{"formula": "V_O + H near the interface of a-ZrO₂ on a-Al₂O₃", "case": "0.1 angstroms inside the Al₂O₃ (amorphous) from interface 1", "xc": "HISS", "remark": "one site in one model; a metastable level in HSE06; the glass itself may hold the carrier; the passivant doesn't stay bonded at the defect; a nearby site is lower; a lower state of another sort isn't counted; includes a wider rearrangement of the stack; the same calculation in HSE06 missed its lab check", "+3/+2 CTL referenced to the VBM of amorphous ZrO₂ [eV]": 5.50}
{"formula": "near-interface oxygen vacancy in a-ZrO₂/a-SiO₂", "case": "1.3 Å from interface 2 in a-ZrO₂, coordinated by 3 Zr", "xc": "r²SCAN", "remark": "one site in one model; the defect moves or rebonds away from this site; a nearby site is lower; a lower state of another sort isn't counted; a lower structure may be missing; the same calculation in HSE06 missed its lab check", "+2/0 CTL referenced to the VBM of amorphous ZrO₂ [eV]": 2.99}